Calculations on HfPd7P2 in I4/mmm with r2SCAN yield an interband ε2 at 3 eV of 11 and an interband ε2 at 5 eV of 9.4. Calculations on Y6RhAg5 in Cmmm with r2SCAN yield an interband ε2 at 3 eV of 6.9 and an interband ε2 at 5 eV of 7.3. With r2SCAN, we obtain for Ti3MoIr2 in Cmmm an interband ε2 at 3 eV of 19 and an interband ε2 at 5 eV of 14. Calculations on SrBi(CO3)2 in C2/c with r2SCAN yield an interband ε2 at 3 eV of 0.21 and an interband ε2 at 5 eV of 1.1.